- InSbTe3, two-dimensional structure: PBE+D3 calculated band gap 0.34 eV
- In2SeS, sheet, two layers, turned 180°, S over In: PBEsol+D3(BJ) (remark: doubtful) electron affinity 4.36 eV
- S2SeZn3 (R3): GGA-PBEsol volume 20.3 Å³/atom
- MgO2Zn (P-4m2), 4/4 SL: GGA-PBEsol density 4.251 g/cm³, mean distance to the nearest neighbour 1.975 Å, lattice constant a 3.234 Å, lattice constant c 18.18 Å, mean distance from Zn to its 4 nearest neighbours 1.973 Å, mean distance from Mg to its 4 nearest neighbours 1.979 Å
- CoPd3S2Te2 (P3m1): r²SCAN (remark: doubtful: the average over energy may be far from the value at the Fermi level itself, and can even change the other way) density of states within about 0.4 eV of the Fermi level 0.599 states/eV per atom
- HfZrTi2Si2Ge2 (Pm), 2 + 2 superlattice: GGA-PBE formation energy -0.74 eV/atom
- GaInN3Sc (Imm2): WC (remark: doubtful: it includes the strain energy of another functional's geometry) formation energy -0.81 eV/atom
- MoS4Ta (P-6m2): PBE+D3(BJ) lattice constant a 3.228 Å, lattice constant c 11.99 Å, density 6.216 g/cm³, mean distance to the nearest neighbour 2.434 Å, mean distance from S to its 3 nearest neighbours 2.434 Å